Simulation summary

Crystal & Symmetry & Method & Result \\
\hline
CsIrO3 & P63/mmc & r2SCAN & nearest neighbours (Ir–O) 1.97 Å; nearest neighbours (Cs–O) 3.22 Å \\
CrCoPt6 & P4/mmm & r2SCAN & log moment slope with log volume 0.47; hydrostatic bulk modulus 236 GPa \\
Sr3PtP2 & Pnma & r2SCAN+rVV10 & electron density of states mass 1.2 m_e; effective density of conduction states at 300 K 3.1e+19 per cm³; distance to the next conduction band 0.00 eV; hole mass 0.55 m_e; hole density of states mass 1.9 m_e; effective density of valence states at 300 K 6.8e+19 per cm³ \\
C11H10Cl2N4OZn & Fdd2 & r2SCAN+rVV10 & energy of formation -0.26 eV per atom \\
MnTi2S4 & R3m & r2SCAN & energy of formation -1.45 eV per atom \\
C13H16S5 & P21 & r2SCAN+rVV10 & energy above hull 154 meV/atom; cohesive energy 4.50 eV/atom; density 1.54 g/cm³ \\
Sb5O7I & P-62c & r2SCAN+rVV10 & energy of formation -1.34 eV per atom \\
NaTlCa2F8 & Pmmm & HSE06 & calculated band gap 4.31 eV \\